Formula; Symmetry; System; Functional; Remark; Result
BiLi4K2Sb; Pmm2, orthorhombic; -1.5% [001] uniaxial strain; MACE-MPA-0 (machine-learned potential); -; "strain energy per atom 0.274 meV/atom; uniaxial stress (tension positive) -0.206 GPa"
Ag8Mo; I4/mmm, tetragonal; -; optB88-vdW; -; magnetic moment per atom 0.38 Bohr magnetons per atom
HgNa2Rb2As2; R-3m, rhombohedral; -; PET-MAD-S 1.6 (machine-learned potential); without LO-TO splitting; ω_max(Γ) 240 1/cm
AlGa2BAs4; P-42m, tetragonal; -; LDA; -; ΔE_f -0.17 eV/atom